DFT results

SiO2 (α-quartz) + 1 N + 1 O (structure no. 768744); PBEsol; energy relative to the initial configuration -3.25 eV
Si: the Si(001) surface with 2 B, 1 Si and 3 H added, structure 2eefa8; PBEsol; energy relative to the initial configuration -6.47 eV
HfO2: polar orthorhombic HfO2 with 1 O, 1 Zr and 1 H added, and 1 Hf removed, in charge state −2, structure 591a2f; PBEsol; energy relative to the initial configuration 0.10 eV
MoS2: monolayer MoS2 with 3 Mo removed, structure 8a8a54; r²SCAN; energy relative to the initial configuration -0.59 eV
SiC: 4H-SiC with 2 N added and 3 C removed, in charge state +2, structure e0cf82; PBEsol; energy relative to the initial configuration 0.00 eV
Al2O3: α-Al2O3 with 1 Ga and 1 O added, and 1 Al removed, structure 2ceacd; PBEsol; energy relative to the initial configuration -0.35 eV
TiN: the TiN(001) surface with 1 N, 1 O and 2 H added, structure fd4a4c; r²SCAN; energy relative to the initial configuration -0.34 eV
ZrO2: monoclinic ZrO2 with 1 H added, in charge state +1, structure c6d3de; PBEsol; energy relative to the initial configuration -0.69 eV
MgO: MgO with 4 H added and 1 Mg removed, in charge state +2, structure f73ce2; PBEsol; energy relative to the initial configuration -1.98 eV